At the r²SCAN ΔSCF on r²SCAN+rVV10 geometries level, an O atom (bonded to H and C, and to Hf of the surface; donating an H bond to O) of intact adsorbed BuOH on HfO2 (amorphous, 6.7 surface OH per nm²) (coverage 0.84 per nm²) (remark: its lab check passed, but had no case like this; one small patch, and a learned potential made the glass) shows an O 1s core-level binding energy (CLBE, from the surface's pre-adsorption vacuum level, aligned to one measured peak) of 537.50 eV, an EB(O 1s) − EB(substrate O 1s) of 3.15 eV, an O 1s CLS in the initial-state approximation, relative to the substrate peak of 1.75 eV and an O 1s XPS shift due to final-state effects, measured from the substrate's own peak of 1.40 eV.
At the r²SCAN+rVV10 level, single Zn atom on free-standing monolayer 1H-MoSe2 with a V_MoSe3 vacancy complex (one Mo and three neighbouring Se, cut from the upper face) (where it lands from below) (remark: this method missed its lab check) shows a height above the mid-plane of the sheet of -1.04 Å.
At the r²SCAN on r²SCAN+rVV10 geometries level, the reaction Si-H + H2O → Si-OH + H2 of one molecule with one Si-H bond in amorphous Si46N32C26H28 (SiCN:H, [H] = 21 at.%) (at one 1.49 Å bond picked as typical, with the attacked Si bonded to 1 H, 1 N and 2 C, and the leaving H to 1 Si) (remark: barely checked against measurements; the glass is a bond-switching model; other bonds change too; this glass's gap and easiest reactions may be those of defects; probably about 0.2 eV too low, to judge by coupled cluster on molecules) shows an E_act with respect to the molecule's most favorable state next to the bond of 1.78 eV.
At the LDA on r²SCAN+rVV10 geometries level, (001)-oriented polar orthorhombic ZrO2 (space group Pca2_1) between short-circuited (110)-oriented tungsten electrodes (8 cation planes thick, bcc W strained to fit the film, abrupt single-domain model, polarization counted from cubic fluorite) (remark: not checked against measurements) shows an out-of-plane electric field in the film (negative when opposite to the polarization) of 0.6 MV/cm.